First-principles data

an isolated pair of neutral S and Kr atoms (lowest electronic state found, relative to the separate atoms) was studied in scalar-relativistic CCSD(T) (remark: not checked against measurements), where its interaction energy (1.5 Å apart) equals 14.16 eV, its interaction energy (1.6 Å apart) equals 9.204 eV, its interaction energy (1.8 Å apart) equals 4.008 eV, its interaction energy (2 Å apart) equals 1.981 eV, its interaction energy (2.2 Å apart) equals 1.282 eV and its interaction energy (2.4 Å apart) equals 1.116 eV.
Within scalar-relativistic MP2, an isolated neutral Ti–Bi atom pair (lowest electronic state found, relative to the separate atoms) (remark: not checked against measurements) is found to have an interaction energy (1 Å apart) of 199.7 eV.
Within scalar-relativistic LDA, an isolated neutral P–S atom pair (lowest electronic state found, relative to the separate atoms) (remark: not checked against measurements) is found to have an interaction energy (0.4 Å apart) of 1151.2 eV, an interaction energy (0.45 Å apart) of 834.6 eV, an interaction energy (0.5 Å apart) of 615.9 eV, an interaction energy (0.6 Å apart) of 356.8 eV, an interaction energy (0.7 Å apart) of 222.4 eV and an interaction energy (0.8 Å apart) of 146.2 eV.
Within scalar-relativistic LDA, an isolated pair of neutral H and P atoms (lowest electronic state found, relative to the separate atoms) (remark: not checked against measurements) is found to have an interaction energy (1.2 Å apart) of -2.808 eV.
Within scalar-relativistic MP2, an isolated neutral Ir–Bi atom pair (lowest electronic state found, relative to the separate atoms) (remark: not checked against measurements; lacks spin-orbit coupling, which matters here; far from CCSD(T), as second order isn't enough) is found to have an interaction energy (1.8 Å apart) of 6.195 eV, an interaction energy (2 Å apart) of -1.227 eV, an interaction energy (2.2 Å apart) of -3.830 eV and an interaction energy (2.4 Å apart) of -4.368 eV.
Within scalar-relativistic MP2, an isolated neutral Pd–Pb atom pair (lowest electronic state found, relative to the separate atoms) (remark: not checked against measurements; lacks spin-orbit coupling, which matters here) is found to have an interaction energy (2 Å apart) of -0.116 eV, an interaction energy (2.2 Å apart) of -2.194 eV and an interaction energy (2.4 Å apart) of -2.551 eV.
an isolated neutral H–Hg atom pair (lowest electronic state found, relative to the separate atoms) was studied in scalar-relativistic CCSD(T) (remark: not checked against measurements), where its interaction energy (0.07 Å apart) equals 8613.1 eV, its interaction energy (0.1 Å apart) equals 4899.4 eV, its interaction energy (0.125 Å apart) equals 3343.6 eV, its interaction energy (0.15 Å apart) equals 2383.2 eV, its interaction energy (0.2 Å apart) equals 1323.5 eV and its interaction energy (0.25 Å apart) equals 812.8 eV.
Within scalar-relativistic LDA, an isolated neutral Fe–Pb atom pair (lowest electronic state found, relative to the separate atoms) (remark: not checked against measurements) is found to have an interaction energy (0.35 Å apart) of 7623.2 eV, an interaction energy (0.4 Å apart) of 5201.4 eV, an interaction energy (0.45 Å apart) of 3676.1 eV, an interaction energy (0.5 Å apart) of 2659.9 eV, an interaction energy (0.6 Å apart) of 1427.1 eV and an interaction energy (0.7 Å apart) of 795.7 eV.
an isolated pair of neutral Li and Hf atoms (lowest electronic state found, relative to the separate atoms) was studied in scalar-relativistic MP2 (remark: not checked against measurements; lacks spin-orbit coupling, which matters here), where its interaction energy (0.7 Å apart) equals 120.1 eV, its interaction energy (0.8 Å apart) equals 75.60 eV, its interaction energy (0.9 Å apart) equals 48.44 eV, its interaction energy (1 Å apart) equals 31.23 eV, its interaction energy (1.1 Å apart) equals 20.33 eV and its interaction energy (1.2 Å apart) equals 13.51 eV.
Within scalar-relativistic r2SCAN, an isolated neutral Al–Ag atom pair (lowest electronic state found, relative to the separate atoms) (remark: not checked against measurements) is found to have an interaction energy (0.5 Å apart) of 1157.3 eV, an interaction energy (0.6 Å apart) of 660.1 eV, an interaction energy (0.7 Å apart) of 402.7 eV, an interaction energy (0.8 Å apart) of 255.6 eV, an interaction energy (0.9 Å apart) of 161.9 eV and an interaction energy (1 Å apart) of 100.9 eV.
Within scalar-relativistic PBE0, an isolated neutral Br–Re atom pair (lowest electronic state found, relative to the separate atoms) (remark: not checked against measurements; lacks spin-orbit coupling, which matters here) is found to have an interaction energy (1.8 Å apart) of 2.700 eV, an interaction energy (2 Å apart) of -1.248 eV and an interaction energy (2.2 Å apart) of -2.530 eV.
an isolated neutral Ti–Pt atom pair (lowest electronic state found, relative to the separate atoms) was studied in scalar-relativistic ωB97M-V (remark: not checked against measurements; lacks spin-orbit coupling, which matters here), where its interaction energy (1 Å apart) equals 142.3 eV, its interaction energy (1.1 Å apart) equals 86.37 eV, its interaction energy (1.2 Å apart) equals 52.20 eV, its interaction energy (1.3 Å apart) equals 30.78 eV, its interaction energy (1.4 Å apart) equals 17.14 eV and its interaction energy (1.5 Å apart) equals 8.720 eV.
Within scalar-relativistic LDA, an isolated neutral La–Ir atom pair (lowest electronic state found, relative to the separate atoms) (remark: not checked against measurements; lacks spin-orbit coupling, which matters here) is found to have an interaction energy (1.1 Å apart) of 188.7 eV, an interaction energy (1.2 Å apart) of 113.1 eV, an interaction energy (1.3 Å apart) of 66.21 eV, an interaction energy (1.4 Å apart) of 36.89 eV, an interaction energy (1.5 Å apart) of 18.40 eV and an interaction energy (1.6 Å apart) of 6.743 eV.
an isolated neutral Co–I atom pair (lowest electronic state found, relative to the separate atoms) was studied in scalar-relativistic ωB97M-V (remark: not checked against measurements), where its interaction energy (0.3 Å apart) equals 8836.2 eV, its interaction energy (0.35 Å apart) equals 5957.5 eV, its interaction energy (0.4 Å apart) equals 4174.6 eV, its interaction energy (0.45 Å apart) equals 2989.2 eV, its interaction energy (0.5 Å apart) equals 2133.8 eV and its interaction energy (0.6 Å apart) equals 1145.1 eV.
Within scalar-relativistic r2SCAN, an isolated neutral Na–Zn atom pair (lowest electronic state found, relative to the separate atoms) (remark: not checked against measurements) is found to have an interaction energy (1 Å apart) of 53.71 eV, an interaction energy (1.1 Å apart) of 34.04 eV, an interaction energy (1.2 Å apart) of 22.35 eV, an interaction energy (1.3 Å apart) of 15.23 eV, an interaction energy (1.4 Å apart) of 10.73 eV and an interaction energy (1.5 Å apart) of 7.775 eV.
Within scalar-relativistic MP2, an isolated neutral Cu–Br atom pair (lowest electronic state found, relative to the separate atoms) (remark: not checked against measurements) is found to have an interaction energy (0.25 Å apart) of 10339.3 eV, an interaction energy (0.8 Å apart) of 294.5 eV, an interaction energy (0.9 Å apart) of 168.5 eV, an interaction energy (1 Å apart) of 99.66 eV, an interaction energy (1.1 Å apart) of 60.18 eV and an interaction energy (1.2 Å apart) of 36.35 eV.
Within scalar-relativistic r2SCAN, an isolated neutral F–Ni atom pair (lowest electronic state found, relative to the separate atoms) (remark: not checked against measurements) is found to have an interaction energy (0.4 Å apart) of 967.2 eV, an interaction energy (0.45 Å apart) of 670.6 eV, an interaction energy (0.5 Å apart) of 474.8 eV, an interaction energy (0.6 Å apart) of 253.6 eV, an interaction energy (0.7 Å apart) of 144.8 eV and an interaction energy (0.8 Å apart) of 85.76 eV.
Within scalar-relativistic PBE0, an isolated neutral In–Xe atom pair (lowest electronic state found, relative to the separate atoms) (remark: not checked against measurements) is found to have an interaction energy (0.35 Å apart) of 9593.5 eV, an interaction energy (0.4 Å apart) of 6711.2 eV, an interaction energy (0.45 Å apart) of 4863.0 eV, an interaction energy (0.5 Å apart) of 3600.6 eV, an interaction energy (0.6 Å apart) of 2034.1 eV and an interaction energy (0.7 Å apart) of 1197.6 eV.
an isolated pair of neutral Ca and Tl atoms (lowest electronic state found, relative to the separate atoms) was studied in scalar-relativistic r2SCAN (remark: not checked against measurements), where its interaction energy (0.3 Å apart) equals 9236.8 eV, its interaction energy (0.35 Å apart) equals 6215.5 eV, its interaction energy (0.4 Å apart) equals 4290.7 eV, its interaction energy (0.45 Å apart) equals 3039.8 eV, its interaction energy (0.5 Å apart) equals 2216.6 eV and its interaction energy (0.6 Å apart) equals 1257.5 eV.
an isolated neutral Ga–Br atom pair (lowest electronic state found, relative to the separate atoms) was studied in scalar-relativistic LDA (remark: not checked against measurements), where its interaction energy (0.6 Å apart) equals 967.6 eV, its interaction energy (0.7 Å apart) equals 549.9 eV, its interaction energy (0.8 Å apart) equals 310.8 eV, its interaction energy (0.9 Å apart) equals 184.1 eV, its interaction energy (1 Å apart) equals 113.5 eV and its interaction energy (1.1 Å apart) equals 71.58 eV.
an isolated neutral N–Rh atom pair (lowest electronic state found, relative to the separate atoms) was studied in scalar-relativistic ωB97M-V (remark: not checked against measurements), where its interaction energy (0.45 Å apart) equals 865.3 eV, its interaction energy (0.5 Å apart) equals 643.4 eV, its interaction energy (0.6 Å apart) equals 355.7 eV, its interaction energy (0.7 Å apart) equals 191.9 eV, its interaction energy (0.8 Å apart) equals 103.2 eV and its interaction energy (0.9 Å apart) equals 55.31 eV.
Within scalar-relativistic CCSD(T), an isolated neutral Si–Ag atom pair (lowest electronic state found, relative to the separate atoms) (remark: not checked against measurements) is found to have an interaction energy (1.2 Å apart) of 39.19 eV, an interaction energy (1.3 Å apart) of 24.66 eV, an interaction energy (1.4 Å apart) of 15.34 eV, an interaction energy (1.5 Å apart) of 9.334 eV, an interaction energy (1.6 Å apart) of 5.314 eV and an interaction energy (1.8 Å apart) of 0.852 eV.
Within scalar-relativistic r2SCAN, an isolated neutral Mg–Ti atom pair (lowest electronic state found, relative to the separate atoms) (remark: not checked against measurements) is found to have an interaction energy (0.15 Å apart) of 9351.2 eV, an interaction energy (0.2 Å apart) of 5352.1 eV, an interaction energy (0.25 Å apart) of 3359.1 eV, an interaction energy (0.3 Å apart) of 2279.2 eV, an interaction energy (0.35 Å apart) of 1624.6 eV and an interaction energy (0.4 Å apart) of 1142.3 eV.
Within scalar-relativistic PBE0, an isolated pair of neutral He and Sb atoms (lowest electronic state found, relative to the separate atoms) (remark: not checked against measurements) is found to have an interaction energy (0.8 Å apart) of 58.06 eV, an interaction energy (0.9 Å apart) of 36.95 eV, an interaction energy (1 Å apart) of 23.71 eV, an interaction energy (1.1 Å apart) of 15.44 eV, an interaction energy (1.2 Å apart) of 10.28 eV and an interaction energy (1.3 Å apart) of 7.054 eV.
Within scalar-relativistic LDA, the Y–Y pair (neutral atoms, isolated) (lowest electronic state found, relative to the separate atoms) (remark: not checked against measurements) is found to have an interaction energy (2.2 Å apart) of -1.081 eV, an interaction energy (2.4 Å apart) of -1.641 eV and an interaction energy (2.6 Å apart) of -1.931 eV.
an isolated pair of neutral Ar and Zr atoms (lowest electronic state found, relative to the separate atoms) was studied in scalar-relativistic ωB97M-V (remark: not checked against measurements), where its interaction energy (1.2 Å apart) equals 61.48 eV, its interaction energy (1.3 Å apart) equals 42.22 eV, its interaction energy (1.4 Å apart) equals 29.32 eV, its interaction energy (1.5 Å apart) equals 20.44 eV, its interaction energy (1.6 Å apart) equals 14.30 eV and its interaction energy (1.8 Å apart) equals 6.766 eV.
Within scalar-relativistic CCSD(T), an isolated neutral N–Lu atom pair (lowest electronic state found, relative to the separate atoms) (remark: not checked against measurements) is found to have an interaction energy (0.2 Å apart) of 7930.7 eV, an interaction energy (0.25 Å apart) of 4817.7 eV, an interaction energy (0.35 Å apart) of 2104.1 eV, an interaction energy (0.4 Å apart) of 1447.2 eV, an interaction energy (0.45 Å apart) of 1022.1 eV and an interaction energy (0.5 Å apart) of 740.6 eV.
an isolated neutral Sr–Pd atom pair (lowest electronic state found, relative to the separate atoms) was studied in scalar-relativistic CCSD(T) (remark: not checked against measurements), where its interaction energy (1.1 Å apart) equals 118.7 eV, its interaction energy (1.2 Å apart) equals 74.16 eV, its interaction energy (1.3 Å apart) equals 46.42 eV, its interaction energy (1.4 Å apart) equals 28.76 eV, its interaction energy (1.5 Å apart) equals 17.40 eV and its interaction energy (1.6 Å apart) equals 10.10 eV.
an isolated neutral Cd–Ba atom pair (lowest electronic state found, relative to the separate atoms) was studied in scalar-relativistic ωB97M-V (remark: not checked against measurements), where its interaction energy (0.35 Å apart) equals 9648.6 eV, its interaction energy (0.4 Å apart) equals 6742.4 eV, its interaction energy (0.45 Å apart) equals 4862.6 eV, its interaction energy (0.5 Å apart) equals 3586.8 eV, its interaction energy (0.6 Å apart) equals 2007.3 eV and its interaction energy (0.7 Å apart) equals 1179.4 eV.
an isolated pair of neutral Li and Be atoms (lowest electronic state found, relative to the separate atoms) was studied in scalar-relativistic Hartree-Fock (remark: not checked against measurements), where its interaction energy (0.05 Å apart) equals 2668.5 eV, its interaction energy (0.07 Å apart) equals 1735.0 eV, its interaction energy (0.1 Å apart) equals 1071.0 eV, its interaction energy (0.125 Å apart) equals 781.1 eV, its interaction energy (0.15 Å apart) equals 598.1 eV and its interaction energy (0.2 Å apart) equals 384.3 eV.
Within scalar-relativistic ωB97M-V, an isolated pair of neutral He and Xe atoms (lowest electronic state found, relative to the separate atoms) (remark: the same calculation in r2SCAN missed its lab check on noble gases' repulsion below 80 eV) is found to have an interaction energy (0.8 Å apart) of 69.98 eV, an interaction energy (0.9 Å apart) of 47.10 eV, an interaction energy (1 Å apart) of 33.06 eV, an interaction energy (1.1 Å apart) of 24.06 eV, an interaction energy (1.2 Å apart) of 17.91 eV and an interaction energy (1.3 Å apart) of 13.45 eV.
Within scalar-relativistic PBE0, an isolated neutral Be–Ne atom pair (lowest electronic state found, relative to the separate atoms) (remark: not checked against measurements) is found to have an interaction energy (1.2 Å apart) of 3.788 eV, an interaction energy (1.3 Å apart) of 2.680 eV, an interaction energy (1.4 Å apart) of 2.020 eV, an interaction energy (1.5 Å apart) of 1.597 eV, an interaction energy (1.6 Å apart) of 1.300 eV and an interaction energy (1.8 Å apart) of 0.880 eV.